Calculated properties

With r2SCAN, we obtain for an In atom (bonded to 6 O; 3.33 Å from the defect) at interstitial H (charge -1; as a hydroxyl; nearest metals Zn at 2.4 Å, Ga at 2.4 Å, Zn at 2.7 Å, In at 3.1 Å and In at 3.3 Å) in am-InGaZnO₄ (remark: such values missed their lab check, which had only other elements; a learned potential made the glass; metals trap two of the electrons, and in HSE06 such forms are almost never as stable as charge +1; includes a lasting rearrangement of the glass) an indium-115 quadrupolar coupling C_Q of 89 MHz and a η (EFG) of 0.46.
Calculations on SiCl4 adsorbed on α-cristobalite SiO2(101) with 4.9 single silanols per nm² (coverage 0.61 per nm², intact) with RPA+rSE@PBEsol//r2SCAN+rVV10 (remark: not checked against measurements) yield an adsorption energy (negative if bound) of -0.38 eV.
Calculations on SrTiO₃ in the perovskite structure with 1 H_i and 1 Ti-site Ga per 4 f.u. (cell relaxed to zero stress, most favorable configuration found, in space group Pm, pseudocubic coordinate system with a ≤ b ≤ c) with PBEsol on r2SCAN+rVV10 geometries (remark: this method missed its lab check) yield an aa component of the electronic dielectric tensor of 5.49, a high-frequency dielectric constant along b of 5.50 and a cc component of the high-frequency dielectric tensor ε∞ of 5.19.
With scalar-relativistic r2SCAN, we obtain for the Fe + Ag system (two neutral atoms in free space) (lowest of the calculated electronic states) an energy separation of the two lowest-lying electronic configurations found at an internuclear distance of 1.5 Å of 0.27 eV, an energy separation of the two lowest-lying electronic configurations found at an internuclear distance of 1.6 Å of 0.24 eV, an energy separation of the two lowest-lying electronic configurations found at an internuclear distance of 1.8 Å of 0.07 eV, an energy separation of the two lowest-lying electronic configurations found at an internuclear distance of 2 Å of 0.01 eV and an energy separation of the two lowest-lying electronic configurations found at an internuclear distance of 2.2 Å of 0.03 eV.
With HSE06 (partly with r2SCAN force constants) + T-matrix and Boltzmann transport, we obtain for a Na dopant on a B site in cubic BN (charge state -2, free-carrier scattering neglected, defect concentration 1 × 10²⁰ cm⁻³) (remark: the same calculation in r2SCAN missed its lab check on dopants that give free carriers; the defect's scattering is probably a little low) a κ_lat at room temperature with boundary scattering (L = 20 nm) of 55.2 W/mK, a κ_lat at room temperature with boundary scattering (L = 100 nm) of 129 W/mK and a κ_lat at room temperature with boundary scattering (L = 1000 nm) of 221 W/mK.
With ωB97M-V/C-PCM//B3LYP-D4, we obtain for the aqueous cleavage of the Si-Si bond of SiH2(OH)-SiF3 (a cluster model of silicon) by HF2⁻ (3 further explicit waters, etchant at 1 mol/L, associative path) (remark: this method missed its lab check) a Gibbs energy at 25 °C of the third reaction intermediate (bond broken, new group bonded to the center) minus that of the separated reactants of 1.4 kJ/mol and a Gibbs free energy of the product complex relative to the separated reactants at 25 °C of -121.4 kJ/mol.
Calculations on gaseous Ru(cod)(CO)2⁺ (doublet, cation of: dicarbonyl(1,5-cyclooctadiene)ruthenium) with ωB97X-D3(BJ) yield a charge on the Ru atom from Hirshfeld population analysis (HPA) of 0.38 e, a Hirshfeld charge on the 1,5-cyclooctadiene ligand of 0.47 e, a Hirshfeld group charge per coordinated carbonyl of 0.08 e, a Hirshfeld atomic spin population of ruthenium of 0.96, a Hirshfeld spin population on the 1,5-cyclooctadiene ligand of 0.03 and a sum of the C and O Hirshfeld spin populations in each carbonyl ligand of 0.00.
Calculations on gaseous RuHCl2⁻ (triplet, anion of: dichlorohydridoruthenium) with ωB97M-V//ωB97X-D3(BJ) (remark: the singlet is spin-contaminated, so the true gap is probably about twice this) yield a ΔE(triplet → singlet) excluding zero-point energy of 0.34 eV.
With ωB97M-V/C-PCM//B3LYP-D4, we obtain for the Si–O bond-breaking reaction of Si(OH)₃-OAl(OH)₂(H₂O) (a molecular model of aluminum silicate) with HF and H₃O⁺ acting together in water (associative route in 1 M pre-associated etchant with 3 extra explicit solvent waters) (remark: this method missed its lab check; includes the metal's uptake of water; the metal may hold too few waters; forms with a further bridge, which can be much lower, were left out) a ΔG of the reactant complex vs. separated reactants (25 °C) of -53.3 kJ/mol, a G(TS1) − G(separated reactants) for Si–F formation at 25 °C of -8.5 kJ/mol, a Gibbs free energy at 25 °C of adduct intermediate Int1 referenced to the infinitely separated reactants of -12.0 kJ/mol, a ΔG‡(TS2, H transfer) measured from the separated reactants at 25 °C of 14.3 kJ/mol, a G(INT2, adduct) − G(separated reactants) at 25 °C of -28.9 kJ/mol and a Gibbs free energy change from the isolated reactants to transition state 3 (silicon–oxygen bond scission) at 25 °C of -16.1 kJ/mol.
Calculations on CHCHCCH(ads) → CHCHCC(ads) + H(ads) on the Cu(111) surface with harmonic transition-state theory on RPBE//rev-vdW-DF2 yield a log10(kf/s⁻¹) at 200 °C of 0.6, a log10(kf/s⁻¹) at 300 °C of 3.0, a log10(kf/s⁻¹) at 400 °C of 4.6 and a log₁₀(k_−1/s⁻¹), reverse step, per site with θ = 1 for each reacting adsorbate, T = 300 °C of 5.2.
With PBE0-D3(BJ)//ωB97X-D3(BJ), we obtain for the gas-phase dissociative ionization e⁻ + Hf(OiPr)2 → Hf(OiPr) + OiPr⁺ (rearranged) + 2 e⁻ (remark: not checked against measurements) an Eth (thermochemical, 0 K) of 10.72 eV.
With r2SCAN, we obtain for Yb-doped wurtzite AlN with Yb on 25% of cation sites (fully relaxed, single Al₃₆Yb₁₂N₄₈ SQS) a static relative permittivity εr normal to c at constant strain of 9.14 and a static dielectric constant along c at fixed strain of 11.72.
Calculations on solid Cu4(C3H5O2)4 (C3H5O2 has SMILES CCC(=O)[O-]) (molecular crystal, P-1, Z = 2 (primitive cell), ordered model of the disordered structure) with rev-vdW-DF2 (remark: the crystal's bond lengths may be wrong, to judge by measurements) yield a minimum intermolecular Cu–Cu distance of 3.36 Å.
With r2SCAN, we obtain for Al-doped SiGe (F-43m, 3.7×10²⁰ cm⁻³, 1.56% of Si sites substituted) (ordered alloy supercell, periodic charge-neutral doping, pristine r2SCAN lattice constants, SOC not included) (remark: the same calculation in HSE06 missed its lab check) a free-hole optical mass m_opt of 0.306 mₑ and an ωp (unscreened) of 1.29 eV.
Calculations on the reaction AlH3(N(CH3)3)* → AlH3* + N(CH3)3* on Al-terminated θ-CuAl2(001) with rev-vdW-DF2 (remark: this method puts whole depositions too far uphill) yield a surface reaction energy ΔE, each adsorbate in its own cell of 0.20 eV.
With scalar-relativistic LDA, we obtain for the As + Re system (two neutral atoms in free space) (lowest-energy electronic solution found, vs. two non-interacting atoms) (remark: not checked against measurements) an interaction energy at a separation of 0.8 Å of 490.0 eV and an interaction energy at a separation of 0.9 Å of 297.9 eV.
With optB88-vdW//rev-vdW-DF2, we obtain for *AlH(CH₃) → *Al(CH₃) + *H on Al₃Ta(110) (Al-terminated) (remark: the same calculation in rev-vdW-DF2 missed its lab check; the top lies below the separated reactants or products) a forward activation barrier from the adsorbed reactant of 0.45 eV.
With r2SCAN+rVV10, we obtain for a Cl atom (bonded to Si, and to Ru of the surface) of intact adsorbed SiH2Cl2 on Ru(0001)-(2×2) with 0.25 ML of O in hcp sites (at a coverage of 0.99/nm²) (remark: at best metastable, as a reacted form is lower) a length of the Cl–Si bond of 2.10 Å, a Cl–Ru bond length to the surface of 2.56 Å and a z coordinate relative to the highest non-hydrogen atom of the slab without adsorbate of 1.4 Å.
Calculations on the reaction Hf(NMe2)4 → C8H23HfN4* + H* (by C-H scission, on the surface's metal atoms; Hf(NMe2)4 = tetrakis(dimethylamido)hafnium) at a full inhibitor layer of butylphosphonic acid (bound by BuPO3H2 → PC4H10O3* + ½ H2; 5.6 per nm²) on clean TiN (100) facet (1.78 nm² surface unit cell, gas-phase pressure of 10 Pa) with transition-state theory on rev-vdW-DF2//r2SCAN+rVV10 (remark: not checked against measurements; a surface atom is drawn up, over an unknown barrier; from a constrained structure, not a true saddle; its electronic state is in doubt; the final products' energy is unknown; with estimated vibrations) yield a common logarithm of the net per-site reaction rate in s⁻¹ at 150 °C, competition from other reactions ignored of -117.9, a common logarithm of the net per-site reaction rate in s⁻¹ at 250 °C, competition from other reactions ignored of -96.8 and a common logarithm of the net per-site reaction rate in s⁻¹ at 350 °C, competition from other reactions ignored of -82.5.
Calculations on benzotriazole adsorbed on bare W(110) (1.13 nm² cell) with transition-state theory on r2SCAN+rVV10 yield an Arrhenius E_des for intact molecular desorption at 250 °C of 4.35 eV, a log₁₀ of the Arrhenius prefactor for desorption of the intact molecule, in s⁻¹, at 250 °C of 19.8, a decadic logarithm of the molecular desorption rate constant in s⁻¹ at 150 °C of -32.0, a decadic logarithm of the molecular desorption rate constant in s⁻¹ at 250 °C of -22.1, a decadic logarithm of the molecular desorption rate constant in s⁻¹ at 350 °C of -15.4 and a decadic logarithm of the molecular desorption rate constant in s⁻¹ at 450 °C of -10.6.
Calculations on polar orthorhombic (Pca21) Hf0.5Zr0.5O2 with La on 6.25% of the cation sites and compensating vacancies on 1.56% of the O sites ((111) film at 0% biaxial strain, one quasi-random Hf15Zr15La2O63 cell) with r2SCAN+rVV10 yield a density of 8.092 g/cm^3 and an effective polar phonon frequency of 295 1/cm.
With DD-PBE0 on r2SCAN geometries, we obtain for a single interstitial Mo atom in a-SiBCN:H with 8% H (averaged over the lowest-energy site in each cell) (remark: not checked against measurements; the glass is a bond-switching model; the guest binds to a flaw of the glass in some cells; this method may prefer other sites; charge or spin leaves the guest in some cells) a (2+/1+) level relative to the valence band maximum of 1.18 eV.
Calculations on the etch step SOCl2(g) → Cl (on 3 Mo) + SOCl (near the surface, with no covalent bond to it) (SOCl2 breaking its S-Cl bond) on monolayer MoS2, with one top S in 16 missing (1.40 nm² cell) with r2SCAN+rVV10 (remark: the path was followed in a higher electronic state) yield a ZPE correction to the reaction energy (separated reactants → product) of -0.01 eV.
With ωB97M-V//ωB97X-D3(BJ), we obtain for gaseous Ni(CO)4 (name: tetracarbonylnickel) (remark: not checked against measurements; unsure, as CCSD(T) disagrees; the double hybrid and the other functionals disagree) an ionisation energy (vertical) of 8.40 eV.